Q: What does r2SCAN give for a thin film exposing the (0001) face of AuCu2Sn4 (ca. 9 Å thick, in the ordered crystal's own setting, outermost Sn sites occupied by Pb)?
A: The density of electronic states g(E) within roughly 0.2 eV on either side of the Fermi level is 0.422 states/eV per atom.

Task: estimate the PBEsol result for HfZr2Cr2N5 in C2/m.
Answer: density of electronic states g(E) within roughly 0.2 eV on either side of the Fermi level 0.393 states/eV per atom, spin polarisation of the electronic states near the Fermi level 3.24 %, modulus of rigidity (Hill average) 140.3 GPa, aggregate Young's modulus Y (VRH) 353.2 GPa, max. atomic spin moment ms 2.219 μ_B and Poisson's ratio νH in the Hill approximation 0.259

Task: estimate the WC result for SrCaAuAg in F-43m.
Answer: density of electronic states g(E) within roughly 0.2 eV on either side of the Fermi level 0.686 states/eV per atom and average Fermi velocity 6.280 10⁵ m/s

Q: What does PBEsol give for the (110) VWSn surface in I4/mmm, no. 139 (8.9 Å thin film)?
A: The density of electronic states g(E) within roughly 0.2 eV on either side of the Fermi level is 0.989 states/eV per atom, the spin polarisation of the electronic states near the Fermi level is -1.49 % and the max. atomic spin moment ms is 0.636 μ_B.

Task: estimate the PBEsol result for Zr2Nb2C3 in C2/m, no. 12.
Answer: density of electronic states g(E) within roughly 0.2 eV on either side of the Fermi level 0.306 states/eV per atom

Task: estimate the PBEsol result for Ba3Ag4Sn2 in C2/m.
Answer: density of electronic states g(E) within roughly 0.2 eV on either side of the Fermi level 0.701 states/eV per atom

Q: What does HSE06 give for Hf2RhAu3 in P4mm?
A: The density of electronic states g(E) within roughly 0.2 eV on either side of the Fermi level is 0.333 states/eV per atom.

Q: What does optB88-vdW give for the (101) Nb5Ir4Rh surface in P4/mmm, no. 123 (8.4 Å thin film)?
A: The density of electronic states g(E) within roughly 0.2 eV on either side of the Fermi level is 0.873 states/eV per atom.